According to DFT (PBEsol), α-Sn has an energy referenced to the white-tin (A5) structure of 31.02 meV atom⁻¹.